Computed values

* Cd1 O5 Sn2 (Cmcm, #63): PBEsol electron effective mass 0.18 electron masses
* Lu1 Na1 O6 P2 (R3, #146): WC electron effective mass 0.77 electron masses
* Ge1 O8 Si1 Sn2 (Cmm2, #35): PBEsol electron effective mass 0.23 electron masses
* Li3 Ta1 Te4 (P-43m, #215): r²SCAN electron effective mass 1.31 electron masses